When C22H12S4 (P-1) (at 4 GPa) is calculated with MS0, the conduction-band effective mass is 2.75 m0.
We ran r2SCAN meta-GGA on Cu2GePbS2Se2 (C2) and found that its conduction-band effective mass is 1.12 m0.
When ordered Ba0.75Sr0.25O (Amm2) is calculated with DFT (PBEsol), the conduction-band effective mass is 0.44 m0.
We ran rVV10 on C8H26Al2N4 (P-1) (P = 1.5 GPa) and found that its conduction-band effective mass is 1.09 m0.
When AgBC4N4 (P-43m) (at 1.5 GPa) is calculated with r2SCAN meta-GGA, the conduction-band effective mass is 2.61 m0.
We ran rev-vdW-DF2 on C16H4F10N4 (P-1) and found that its conduction-band effective mass is 3.46 m0.
We ran PBEsol+D3 on Ag2AlGaS4 (I-4) and found that its conduction-band effective mass is 0.19 m0.
We ran rVV10 on C2HBr5 (Pnma) (P = 1.5 GPa) and found that its conduction-band effective mass is 1.19 m0.
We ran TASK on HfO3Zn (R3c) and found that its conduction-band effective mass is 0.46 m0.
When Ba2NbO6Tl (R-3) (+1.6% axial strain along [0001] at fixed cross-section) is calculated with HSE06 hybrid DFT, the conduction-band effective mass is 0.34 m0.
We ran EV93 on SrHfO3 (Cmcm) and found that its conduction-band effective mass is 0.60 m0.
We ran AM05+SOC on Br3Cl4Cs4ISn2 (Amm2) and found that its conduction-band effective mass is 0.25 m0.
We ran rVV10 on C26H26Br2N2S3 (P-1) and found that its conduction-band effective mass is 1.82 m0.
When Cl2HK (R-3m) is calculated with rev-vdW-DF2, the conduction-band effective mass is 0.50 m0.
When C7H5P (Pc) is calculated with rVV10, the conduction-band effective mass is 2.14 m0.
We ran HSE06 hybrid DFT on NOSb (I212121) and found that its conduction-band effective mass is 0.46 m0.